{"formula": "the reaction SiH2Br* → SiH2* + Br* on Si-terminated tetragonal WSi2(112)", "xc": "rev-vdW-DF2", "remark": "this method missed its lab check", "activation barrier from the adsorbed reactant [eV]": 0.41}
{"formula": "reaction CH3C(CH2)C(CH2)(CH3)O* → dmbd* + O* on Ru(10-11)", "case": "dmbd: 2,3-dimethylbutadiene", "xc": "RPBE//rev-vdW-DF2", "activation barrier from the adsorbed reactant [eV]": 0.52}
{"formula": "decomposition of adsorbed CH2OH to adsorbed CH2 and adsorbed OH on Al/Ir-terminated IrAl(110)", "xc": "RPBE//rev-vdW-DF2", "activation barrier from the adsorbed reactant [eV]": 0.50}
{"formula": "loss of one H atom from adsorbed C2H6 to the Rh(211) surface, leaving C2H5* and H*", "xc": "rev-vdW-DF2", "remark": "this method missed its lab check", "activation barrier from the adsorbed reactant [eV]": 0.46, "energy of the transition state relative to the gas-phase reactant [eV]": 0.07}
{"formula": "the reaction Mo(Cp)* → Mo* + (Cp)* on Si-terminated tetragonal MoSi2(112)", "xc": "RPBE//rev-vdW-DF2", "remark": "a much lower path may exist", "activation barrier from the adsorbed reactant [eV]": 3.00}
{"formula": "reaction Ta(CH3NCH2)(N(CH3)2)* → Ta(N(CH3)2)* + CH3NCH2* on Al-terminated Al3Ta(110)", "xc": "optB88-vdW//rev-vdW-DF2", "remark": "the same calculation in rev-vdW-DF2 missed its lab check; a much lower path may exist", "activation barrier from the adsorbed reactant [eV]": 1.94}
{"formula": "the reaction N2H4* → 2 NH2* on Mo(110) precovered with 1.7 (CH3)3CN per nm²", "case": "1.75 nm² cell", "xc": "rev-vdW-DF2", "remark": "this method missed its lab check on clean surfaces' barriers", "activation barrier from the adsorbed reactant [eV]": 0.23, "reverse activation barrier from the separately adsorbed products [eV]": 2.99}
{"formula": "loss of one H atom from adsorbed CH2N to the Cu(111) surface, leaving HCN* and H*", "xc": "RPBE//rev-vdW-DF2", "activation barrier from the adsorbed reactant [eV]": 1.19}
{"formula": "reaction Mo(N(CH3)2)(NH3)* → Mo(N(CH3)2)* + NH3* on Mo/N-terminated β-Mo2N(001)", "xc": "rev-vdW-DF2", "remark": "this method missed its lab check", "activation barrier from the adsorbed reactant [eV]": 0.68}
{"formula": "the reaction CH3NHCHCH2* → CH3NHCCH2* + H* on Co/Si-terminated CoSi(100)", "xc": "RPBE//rev-vdW-DF2", "activation barrier from the adsorbed reactant [eV]": 0.73, "energy of the transition state relative to the gas-phase reactant [eV]": 0.03}
{"formula": "the reaction AlH(CH3)Cl* → Al(CH3)Cl* + H* on Al-terminated Al3Ti(110)", "xc": "optB88-vdW//rev-vdW-DF2", "remark": "the same calculation in rev-vdW-DF2 missed its lab check", "activation barrier from the adsorbed reactant [eV]": 0.39, "energy of the transition state relative to the gas-phase reactant [eV]": -1.36}
{"formula": "decomposition of surface-bound CHOH to surface-bound CH and OH on silicon-terminated Mo3Si(110)", "xc": "RPBE//rev-vdW-DF2", "activation barrier from the adsorbed reactant [eV]": 0.40}
{"formula": "CH2CH* → C2H2* + H* step on the Ni-terminated δ-Ni2Si(100) slab (axes b < a < c)", "xc": "RPBE//rev-vdW-DF2", "activation barrier from the adsorbed reactant [eV]": 1.14}
{"formula": "dissociation of cyclo[CH(SiI)CHCHCHCH]* into cyclo[CH(Si)CHCHCHCH]* and I* on the Si-terminated IrSi(011) surface (axes b < a < c)", "xc": "RPBE//rev-vdW-DF2", "activation barrier from the adsorbed reactant [eV]": 0.35}
{"formula": "elementary step NH* → H* + N* on the (100) surface of HfN terminated by both Hf and N", "xc": "optB88-vdW//rev-vdW-DF2", "remark": "the same calculation in rev-vdW-DF2 missed its lab check; the program warned about an electronic state", "activation barrier from the adsorbed reactant [eV]": 2.08}
{"formula": "splitting of chemisorbed SiF2I into adsorbed SiF2 and an iodine adatom on Si-terminated NbSi2(10-12)", "xc": "optB88-vdW//rev-vdW-DF2", "remark": "the same calculation in rev-vdW-DF2 missed its lab check", "activation barrier from the adsorbed reactant [eV]": 0.13}